DFT results

crystal	method	remark	result
Fm-3m Au(111) on Pnnm CuSe2(010)	r²SCAN+rVV10	-	W<sub>sep</sub> 0.924 J/m^2; minimum atom–atom distance between film and substrate 2.56 angstrom; contact potential V<sub>c</sub> 0.132 eV
P42/mnm SnO2(101) on P42/mnm TiO2(101), fit 3	r²SCAN+rVV10	-	W<sub>sep</sub> 3.31 J/m^2; minimum atom–atom distance between film and substrate 1.97 angstrom; interfacial dipole 0.727 eV
bismuth tetratitanate (201) with a calcium fluoride (111) overlayer	r²SCAN+rVV10	-	W<sub>sep</sub> 0.861 J/m^2; minimum atom–atom distance between film and substrate 1.93 angstrom; interfacial dipole -0.831 eV
tetragonal lead titanate (100) with a beryllium telluride (110) overlayer	r²SCAN+rVV10	-	W<sub>sep</sub> 0.686 J/m^2; minimum atom–atom distance between film and substrate 1.55 angstrom; interfacial dipole 0.878 eV
ruthenium diarsenide (010) with an aluminum nitride (11-20) overlayer	r²SCAN+rVV10	-	W<sub>sep</sub> 1.36 J/m^2; minimum atom–atom distance between film and substrate 1.94 angstrom; interfacial dipole -0.856 eV
Sr<sub>3</sub>Sn<sub>2</sub>O<sub>7</sub>(100) with a lanthanum oxybromide (001) overlayer	r²SCAN+rVV10	-	W<sub>sep</sub> 0.376 J/m^2; minimum atom–atom distance between film and substrate 3.18 angstrom; interfacial dipole 0.158 eV
Ba<sub>2</sub>TiSi<sub>2</sub>O<sub>8</sub>(110) with a calcium fluoride (110) overlayer, fit 2	r²SCAN+rVV10	-	W<sub>sep</sub> 1.17 J/m^2; minimum atom–atom distance between film and substrate 1.99 angstrom; interfacial dipole -1.62 eV
Ni<sub>3</sub>Sn<sub>4</sub>(001) with a BaNbO<sub>3</sub>(100) overlayer	r²SCAN+rVV10	-	W<sub>sep</sub> 1.58 J/m^2; minimum atom–atom distance between film and substrate 1.96 angstrom; contact potential V<sub>c</sub> -2.04 eV
I4/mmm SnF4(001) on Pbam PbZrO3(001)	r²SCAN+rVV10	-	W<sub>sep</sub> 0.604 J/m^2; minimum atom–atom distance between film and substrate 2.29 angstrom; interfacial dipole 1.95 eV
Fm-3m BaSe(100) on I4/mmm CaO2(001)	r²SCAN+rVV10	-	W<sub>sep</sub> 0.587 J/m^2; minimum atom–atom distance between film and substrate 3.04 angstrom; interfacial dipole -0.0407 eV
hexagonal boron nitride (0001) with a hexagonal cadmium sulfide (11-20) overlayer	r²SCAN+rVV10	-	W<sub>sep</sub> 0.251 J/m^2; minimum atom–atom distance between film and substrate 3.28 angstrom; interfacial dipole 0.277 eV
molybdenum(111) with a ruthenium(0001) overlayer, fit 2	r²SCAN+rVV10	-	W<sub>sep</sub> 4.85 J/m^2; minimum atom–atom distance between film and substrate 2.40 angstrom; contact potential V<sub>c</sub> 1.30 eV
cubic strontium zirconate (110) with a cuprous oxide (110) overlayer	r²SCAN+rVV10	-	W<sub>sep</sub> 1.84 J/m^2; minimum atom–atom distance between film and substrate 1.80 angstrom; interfacial dipole 0.0179 eV
tin telluride (100) with a β-W(100) overlayer	r²SCAN+rVV10	this method failed a lab check: work of separation	W<sub>sep</sub> 2.53 J/m^2
P-3m1 Ta2C(0001) on Fm-3m TiC(100)	r²SCAN+rVV10	-	W<sub>sep</sub> 4.44 J/m^2; minimum atom–atom distance between film and substrate 2.22 angstrom; contact potential V<sub>c</sub> 0.457 eV
Ba<sub>4</sub>Sb<sub>2</sub>O(001) with a Nb<sub>3</sub>Si(100) overlayer	r²SCAN+rVV10	this method failed a lab check: work of separation	W<sub>sep</sub> 1.49 J/m^2